Within HSE06 hybrid DFT, Si on Al's site next to a vacancy of Al in alpha-Al2O3 (space group R-3c) (in its lowest form at each charge) (remark: the supercell may bias an open shell's anisotropy; not checked against measurements) is found to have a lowest principal value of the force dipole tensor at defect charge q = 0 (positive when it dilates the crystal) of -4.2 eV, a median of the three elastic dipole tensor eigenvalues for the defect with charge 0 (positive when the crystal tends to expand) of -1.8 eV and a largest principal value of the elastic dipole tensor in charge state 0 (positive for lattice expansion) of 4.9 eV.
[CrOF₄(OH)]⁻(aq) (singlet state, octahedral geometry) was studied in ωB97M-V/SMD//B3LYP-D4 with 12 explicit outer waters (remark: a relaxation didn't converge; a species often fell apart among outer waters), where its sum of IAO charges on the outer-shell water molecules equals -0.25 e.
Within DD-PBE0 on HSE06 geometries, nitrogen at an interstitial site (Nᵢ) in β-gallium oxide (+2 charge state, S = 1/2, symmetry close to C1) is found to have a total spin population on the Ga atoms of 0.03 electrons, a total spin population on the N atoms of 0.64 electrons and a total spin population on the O atoms of 0.33 electrons.
An O atom (bonded to 2 In and 2 Zn; 3.60 Å from the defect) at interstitial H (charge +1; as a hydroxyl; nearest metals Zn at 2.2 Å, Zn at 2.3 Å, In at 2.4 Å, Zn at 2.8 Å and In at 2.9 Å) in amorphous In-Zn oxide (In:Zn = 1:1) was studied in r2SCAN meta-GGA (remark: such values missed their lab check; a learned potential made the glass), where its ¹⁷O C_Q equals 1.47 MHz and its EFG tensor asymmetry equals 0.72.
Within r2SCAN meta-GGA, a Zn atom (bonded to 4 O; 2.82 Å from the defect) at interstitial H (charge -1; as H on metal; nearest metals Ga at 1.6 Å, In at 2.7 Å, Zn at 2.8 Å, In at 3.1 Å and Ga at 3.5 Å) in amorphous oxide with a metal composition of In:Ga:Zn = 2:2:1 (remark: not checked against measurements; a learned potential made the glass; usually not the lowest form at this charge; includes a lasting rearrangement of the glass; without the cell's charged background, about 0.2 eV higher per unit of positive charge; with the core hole its sign may differ) is found to have a ΔEB(Zn 1s, initial state) with respect to the pristine-film Zn average of -0.05 eV and an initial-state chemical shift of the Zn 1s XPS binding energy from the same atom's defect-free value of 0.09 eV.
Randomly placed Si atoms on Ir sites in IrSi (space group Pnma) (12.0 per 100 lattice sites, or 24% of the Ir sites, atoms at rest, averaged over directions) was studied in LDA + Kubo-Greenwood on PBEsol geometries (remark: not checked against measurements; the true value may be far higher, owing to localization; part may come from the host's own distortion; a cell changed shape, which a film might not allow), where its residual electrical resistivity equals 393 μΩ·cm and its ρ_res/c (c = defect concentration) equals 33 μΩ cm per % of sites.
Within detailed balance with unit sticking on rev-vdW-DF2, Al(CH₃CH(CH₂)CH₃)3* on Al/Rh-terminated RhAl(110) (remark: this method missed its lab check on binding energies; some starts fell apart, so it may be short-lived) is found to have a log₁₀ of the desorption rate coefficient in s⁻¹ at 200 °C of 0.5, a log₁₀ of the desorption rate coefficient in s⁻¹ at 300 °C of 3.8 and a log₁₀ of the desorption rate coefficient in s⁻¹ at 400 °C of 6.0.
Within r2SCAN+rVV10, a Pbcn Hf₀.₅Zr₀.₅O₂ (110) slab in vacuum (6 cation layers) (indices based on a 5.0 × 5.7 × 5.2 Å unit cell, layered Hf/Zr ordering, bare surfaces) (remark: not checked against measurements) is found to have a mean effective coordination number CN_eff for cation plane 1 from the top surface and its counterpart from the bottom surface of 5.3, a mean effective coordination number CN_eff for cation plane 2 from the top surface and its counterpart from the bottom surface of 5.9 and a mean effective coordination number CN_eff for cation plane 3 from the top surface and its counterpart from the bottom surface of 5.8.
Within HSE06 hybrid DFT, a cobalt-for-gallium substitution (Co_Ga) in IGZO (InGaZnO₄) (space group P2/m) (Ga and Zn ordered in rows, charge +1, spin 3/2, about Cs symmetry, nucleus: O with 1 Co at 1.84 Å, 1 Ga at 1.93 Å and 1 Zn at 2.04 Å, 1.84 Å from the atom with the most spin, mean of 2 alike) (remark: the ground state is unsure) is found to have an a_iso(¹⁷O) of -18.9 MHz, an electron–nuclear dipolar coupling constant T for ¹⁷O (A∥ = A_iso + 2T) of -3.43 MHz, a CQ(¹⁷O) of 5.43 MHz, an asymmetry parameter of the electric-field-gradient (EFG) tensor of 0.63, a spin-up minus spin-down electron count in the atom's Voronoi cell of 0.199 electrons and a site-projected net spin of s character (PAW sphere) of 0.008 electrons.
the hcp Ru(0001) / Mo-terminated A15 Mo3Al(001) junction (listed from the bottom up, matched at 15:4 surface cells, strained by up to 1.7%, each crystal's close-packed rows turned from the last one's by 14°) was studied in r2SCAN meta-GGA (remark: an idealized interface; a lower structure may exist), where its net sheet charge density of the lower Ru (Bader partitioning) equals -6.0 e/nm² and its net Bader charge per area of the upper Mo₃Al equals 6.0 e/nm².
Within r2SCAN+rVV10//rev-vdW-DF2, SiBr₃CH₃ on the (110) surface of tungsten (remark: the same calculation in rev-vdW-DF2 missed its lab check) is found to have an Ead (negative = bound) of -1.09 eV and an E_form using CH₄, SiH₄, HBr and H₂ gases as references of -3.44 eV.
the elementary step cyclo[CH(SiCl₃)CHCHCHCH]* → cyclo[CH(SiCl₂)CHCHCHCH]* + Cl* over Si-terminated PtSi(011) (lattice parameters b < a < c) was studied in optB88-vdW//rev-vdW-DF2 (remark: not checked against measurements), where its ΔE_rxn (species adsorbed separately) equals -0.96 eV.
gaseous Co2(CO)8 was studied in PBE0-D3(BJ), where its electric dipole moment equals 0.00 D, its energy of the highest occupied molecular orbital equals -7.13 eV, its calculated H-L gap equals 4.78 eV, its E_ZPE equals 181.5 kJ/mol, its S⦵(298 K) equals 600 J/(mol K) and its harmonic frequency of the mode with the highest IR intensity equals 2140 cm⁻¹.
Within r2SCAN-D4//PBE0-D3(BJ), the gas-phase reaction [B(OSiMe3)3]2 → 2 B(OSiMe3)3 (remark: not checked against measurements; the dimer is a loose pair) is found to have an enthalpy of dissociation at 298 K of 31.3 kJ/mol.
Within HSE06 on r2SCAN geometries, Si migration by the interstitial mechanism in TaN (space group P-6m2) (remark: not checked against measurements; a hybrid on so coarse a k-mesh is unreliable in a metal) is found to have a migration energy in the (001) plane of 2.94 eV.
Within r2SCAN meta-GGA, the silicon–vacancy complex (Si_Al–V_Al) in 2H-aluminum nitride (lowest formation energy configuration for each q) (remark: not checked against measurements) is found to have a (-/0) charge transition level above the VBM of 1.56 eV, a pressure derivative of the (0/-1) level position above the valence-band maximum of 5 meV/GPa and a pressure coefficient of the (0/-1) transition level relative to the conduction band, as depth below the CBM of 37 meV/GPa.
Within r2SCAN meta-GGA, Al migration by the vacancy mechanism in TiAl3 (space group I4/mmm) (self-diffusion) (remark: not checked against measurements; an upper bound; activation energies built on it missed their lab check) is found to have a migration energy in the (001) plane of 0.93 eV and an upper limit on the migration energy for diffusion in all three dimensions of 1.33 eV.
Within DD-r2SCAN, the nitrogen–phosphorus complex (N_O–P_Si) in α-quartz silica (space group P3₂21) (lowest formation energy configuration for each q) (remark: the supercell may bias an open shell's anisotropy; not checked against measurements) is found to have a linear strain dependence of the formation energy under in-plane biaxial tension on (001), defect charge +1, Fermi level pinned at the valence band edge of 42 meV/%, a rate of change of the formation energy with uniaxial-stress tensile strain along [100], q = +1, Fermi energy at the valence band edge, lowest value over orientations of 4 meV/% and a maximum strain derivative of the defect formation energy over orientations, uniaxial tension along [100], charge state +1, Fermi level at the VBM of 36 meV/%.
the fcc Cu(110) / fcc Rh(110) junction (listed from the bottom up, matched at 9:8 surface cells, strained by up to 0.1%, each crystal's close-packed rows turned from the last one's by 19°) was studied in RPBE (remark: the same calculation in r2SCAN missed its lab check; an idealized interface), where its W_adh, Rh on Cu equals 2.41 J/m².
The reaction Mo(PhEt)2 → C16H19Mo* + H* (by C-H scission; Mo(PhEt)2 = bis(ethylbenzene)molybdenum) on bare Mo(110) slab (1.12 nm² slab cell, gas phase at 10 Pa) was studied in transition-state theory on optB88-vdW//r2SCAN+rVV10 (remark: r2SCAN+rVV10 missed its lab check on sticking probabilities; a lower path may exist; a structure isn't fully relaxed; crowded by its periodic images), where its log10 of the reaction probability per surface collision at 250 °C equals 0.0.
Within rev-vdW-DF2, solid C10H30O3Si7 (SMILES C[Si]12O[Si]3(C)[Si](C)(C)[Si](C)(O1)[Si](C)(C)[Si](C)(O2)[Si]3(C)C) (molecular crystal, space group C2/m, 2 formula units per primitive cell) (remark: this method missed its lab check on differences between like compounds; this functional's sublimation energies depend on the pseudopotentials) is found to have a sublimation energy at 0 K without ZPE of 116.3 kJ/mol, an estimated sublimation enthalpy ΔH_sub at 298 K (static ΔE_sub − 2RT) of 111.4 kJ/mol, a negative of the intermolecular lattice energy of 121.8 kJ/mol and an energy change upon gas-phase geometry optimization of a molecule extracted from the crystal of -5.5 kJ/mol.
LuZnSn₂ intermetallic (space group P4/nmm) (r2SCAN-optimized geometry) was studied in DFT (PBEsol), where its resistivity–mean free path product for transport along a, constant-λ approximation equals 12.1 ×10⁻¹⁶ Ω m², its ρ₀λ product along c (constant mean free path approximation) equals 19.5 ×10⁻¹⁶ Ω m² and its ρ·λ (constant-MFP model, with ρ taken as 3/Tr σ) equals 13.9 ×10⁻¹⁶ Ω m².
The recoil ejection of O from the surface of rearranged form of bare monoclinic HfO2(001) (kick 25° from the outward normal at a random open azimuth to the O atom, which has 2 O-Hf bonds to the surface and is outermost, 1.06 nm² cell at 0 K, one trajectory after a recoil of 10.83 eV) was studied in r2SCAN molecular dynamics, where its potential energy change ΔV at 5.72 fs along the trajectory equals 2.40 eV, its potential energy change ΔV at 11.59 fs along the trajectory equals 5.57 eV, its potential energy change ΔV at 20.64 fs along the trajectory equals 7.68 eV, its potential energy change ΔV at 31.98 fs along the trajectory equals 8.69 eV, its potential energy change ΔV at 45.75 fs along the trajectory equals 9.27 eV and its potential energy change ΔV at 64.02 fs along the trajectory equals 9.62 eV.
the second transition state in the aqueous oxidation of the Si-Ge bond of Si(GeH3)2(OH)-GeH3 (a cluster model of SiGe) by HO2⁻ (3 further explicit waters, etchant at 1 mol/L, multistep oxidation; at this point: Ge-O forms, Si-Ge breaks, O-O breaks and H transfer) was studied in ωB97M-V/SMD//B3LYP-D4, where its Si(central)–Ge(leaving) Wiberg index equals 0.58, its IAO charge on the central Si atom equals 0.93 e and its net atomic charge of the leaving Ge from IAO population analysis equals 0.07 e.